When the self-trapped-hole peroxide state (q = +2) in a-In-Ga-Zn-O with In:Ga:Zn = 1:1:2 (within a few Å of an O atom contributing to the VBM, initially fourfold coordinated by Ga (1.82 Å) and Zn (1.90, 2.03, 2.22 Å)) is calculated with HSE06 hybrid DFT (remark: a learned potential made the glass; not checked against measurements, and a related check on crystals missed; one site in one model), the (0/2+) transition level below the conduction band is 1.79 eV and the (0/2+) transition level above the valence band is 0.68 eV.
When O_i defect in amorphous In-Ga-Zn oxide, cation ratio In:Ga:Zn = 2:3:1 (site optimized at q = 0 to a peroxide unit, with In neighbors 2.11 and 2.17 Å from one O and 2.12 and 2.12 Å from the other) is calculated with HSE06 hybrid DFT (remark: a learned potential made the glass; not checked against measurements, and a related check on crystals missed; a single hole may be bound too weakly; one site in one model; a lower form of another sort isn't counted), the (-/0) acceptor level below the conduction band is 0.99 eV, the (2-/-) double acceptor level below the conduction band is 1.64 eV, the acceptor ionization energy (-/0) is 1.51 eV and the (2-/-) double acceptor level above the valence band is 0.86 eV.
When an intact O2 molecule in the interstitial space of amorphous In–Ga–Zn oxide (In/Ga/Zn = 2/1/3) (at a site beside a void where it rests at charge 0 as a triplet O2 molecule, with O bonded to Zn at 2.39 Å, and O bonded to Zn at 2.20 Å, Zn at 2.35 Å) is calculated with r2SCAN meta-GGA (remark: a learned potential made the glass; not checked against measurements, and a related check on crystals missed; one site in one model), the (2-/0) transition level below the conduction band is 0.39 eV, the (-/0) acceptor level below the conduction band is 0.30 eV and the (2-/-) double acceptor level below the conduction band is 0.49 eV.
When Cl on O's site in amorphous InGaZnO4 (mean over sites) is calculated with r2SCAN meta-GGA (remark: a learned potential made the glass; not checked against measurements; some of its traps are shallow in r2SCAN, and may ionise in a larger cell), the (-/+) transition level below the conduction band is -0.83 eV.
We ran HSE06 (relaxed in HSE06) on O_i defect in amorphous In-Ga oxide, cation ratio In:Ga = 1:2 (at a site where it rests at charge 0 as a peroxide ion, with O bonded to Ga at 2.01 Å, Ga at 2.10 Å, In at 2.45 Å, and O bonded to Ga at 1.94 Å, In at 2.33 Å) (remark: a learned potential made the glass; not checked against measurements, and a related check on crystals missed; the RPA puts such levels lower in energy; one site in one model) and found that its (2-/0) transition level below the conduction band is 1.19 eV.
We ran HISS on interstitial O in amorphous In-Ga-Zn oxide (In:Ga:Zn = 3:1:1) (mean over sites) (remark: a learned potential made the glass; not checked against measurements, and a related check on crystals missed) and found that its (2-/0) transition level below the conduction band is 1.02 eV and its (2-/0) transition level above the valence band is 2.10 eV.
When O_i defect in amorphous Ga-Zn oxide, cation ratio Ga:Zn = 2:1 (site relaxing to an O–O peroxide dimer in the 0 charge state, with neighbors Ga at 1.90 Å and Zn at 2.15 and 2.31 Å on one end, Zn at 2.01 and 2.04 Å on the other) is calculated with DD-PBE0 (remark: a learned potential made the glass; not checked against measurements, and a related check on crystals missed; one site in one model), the (2-/0) transition level below the conduction band is 2.13 eV and the (2-/0) transition level above the valence band is 2.30 eV.
We ran HISS on interstitial O2 in amorphous Ga-Zn-O (Ga:Zn = 1:2) (void-adjacent site where it sits as triplet O2 in charge state 0, neither O bonded to a metal) (remark: a learned potential made the glass; not checked against measurements, and a related check on crystals missed; one site in one model; includes a lasting rearrangement of the glass) and found that its (2-/0) transition level below the conduction band is 1.02 eV, its (-/0) acceptor level below the conduction band is 1.17 eV and its (2-/-) double acceptor level below the conduction band is 0.87 eV.